crystal	space group	theory	result
orthorhombic Nb$_{3}$CuN	Cmcm	r2SCAN meta-GGA	ρλ along the worst axis 18.3 ×10⁻¹⁶ Ω m²
hexagonal Bi(BF$_{4}$)$_{3}$	P6$_{3}$/m	HSE06 hybrid DFT	calculated E$_{g}$ 8.0 eV
Ca2AgAl2	C2/m	r2SCAN meta-GGA	shear modulus 21.7 GPa; Young's modulus (Y) 56.5 GPa; Poisson ratio (ν) 0.30; density ρ 3.25 g/cm³; modulus of hydrostatic compression 48.1 GPa; elastic anisotropy (universal index) 0.35
orthorhombic Y$_{3}$MnB$_{7}$	Cmcm	r2SCAN meta-GGA	DOS(E$_{F}$) 0.20 per eV per atom
monoclinic HfVO$_{4}$F	C2/m	r2SCAN shifted to the HSE06 gap	zero-frequency electronic refractive index 2.00; high-frequency dielectric constant 4.01; refractive index n (λ = 589 nm) 2.06; double refraction at long wavelengths 0.146; birefringence Δn at 589 nm 0.161; Abbe number 26
orthorhombic Rb$_{2}$K$_{2}$Au$_{2}$O	Immm	r2SCAN meta-GGA	effective mass of electrons 0.43 m_0
Ag7Zn3	C2/m	r2SCAN meta-GGA	volume 16 Å³ per atom
monoclinic Cu$_{2}$Zn$_{5}$	C2/c	r2SCAN meta-GGA	E$_{f}$ -0.1 eV per atom